{"formula": "tetragonal germanium(IV) oxide", "case": "+0.75% equibiaxial strain in (001)", "xc": "rigid-ion Morse (force field)", "energy relative to the unstrained cell [meV/atom]": 1.596, "mean in-plane stress, positive in tension [GPa]": 3.573}